Calculated properties

Crystal & Symmetry & Functional & Result \\
\hline
orthorhombic CuSrZn$_{3}$ & Cmcm & DFT (r2SCAN) & Cu quadrupolar coupling constant C$_{Q}$ (absolute value) 9.44 MHz; highest nuclear quadrupole resonance frequency of copper 4.92 MHz \\
norsethite BaC$_{2}$MgO$_{6}$ & R$\bar{3}$c & DFT (r2SCAN) & Mg quadrupolar coupling constant C$_{Q}$ (absolute value) 0.784 MHz; highest nuclear quadrupole resonance frequency of magnesium 0.235 MHz; electric field gradient V$_{zz}$ at C 3.10 ×10²¹ V/m²; η of the EFG at C 0.00; electric field gradient V$_{zz}$ at O 12.2 ×10²¹ V/m²; η of the EFG at O 1 \\
Nb2IrB2 & Immm & DFT (r2SCAN) & B quadrupolar coupling constant C$_{Q}$ (absolute value) 0.306 MHz; highest nuclear quadrupole resonance frequency of boron 0.161 MHz \\
tetragonal Al$_{2}$MnNb & P4/mmm & DFT (r2SCAN) & Mn quadrupolar coupling constant C$_{Q}$ (absolute value) 37.6 MHz; highest nuclear quadrupole resonance frequency of manganese 11.3 MHz; electric field gradient V$_{zz}$ at Al -1.92 ×10²¹ V/m²; η of the EFG at Al 0.00; Al quadrupolar coupling constant C$_{Q}$ (absolute value) 6.81 MHz; highest nuclear quadrupole resonance frequency of aluminum 2.04 MHz \\